Simulation summary

Crystal	Space group	Case	Method	Remark	ΔEf [eV]
Y3Cu2Ga7	C2/m	neutral vacancy on the Cu sublattice, 36-atom cell, from the pure elements	DFT-r2SCAN	-	0.5
V6IrAl	Pm-3	neutral Ir vacancy, 32-atom cell, from the pure elements	optB88-vdW	doubtful: it includes the strain energy of another functional's geometry	5.2
Ca3Pt2Rh2Ge4	Immm	neutral Rh on the Ge site (3-fold site), 33-atom cell, from the pure elements	DFT-PBEsol	-	1.1
PdZn3	C2/m	neutral N at an interstitial site, 32-atom cell, Pd-rich	WC	doubtful: it includes the strain energy of another functional's geometry	1.1
sodalite-type Cd4Al6O12Te	-	neutral Al on the Cd site, 46-atom cell, from the pure elements	MACE-MPA-0 (machine-learned potential)	-	-1.5
Nb4NiP	P4/mcc	neutral P-on-Ni antisite, 24-atom cell, from the pure elements	DFT (LDA)	doubtful: it includes the strain energy of another functional's geometry	-2.3
SrSc2O4	Cmcm	neutral vacancy on the O sublattice (next to 4 Sc), 42-atom cell, from the pure elements	DFT (LDA)	doubtful: it includes the strain energy of another functional's geometry	7.3
MoMnGaC	P63mc	neutral Mo on the Ga site, 32-atom cell, from the pure elements	MS-PBEl	doubtful: it includes the strain energy of another functional's geometry	2.1
Zr6AuGa	Pm-3	neutral He interstitial, 32-atom cell, from the pure elements	PET-MAD-S 1.6 (machine-learned potential)	-	2.4
La2Pd4AgSb3	P-4m2	neutral vacancy on the Sb sublattice (4-fold site), 30-atom cell, from the pure elements	PET-MAD-S 1.6 (machine-learned potential)	-	2.5
Zr5Ge2Sb	Fmmm	neutral Zr on the Ge site, 32-atom cell, from the pure elements	DFT-PBEsol	-	3.3
FrGaP	Immm	neutral Ga on the P site, 30-atom cell, from the pure elements	BEEF-vdW	doubtful: it includes the strain energy of another functional's geometry	1.6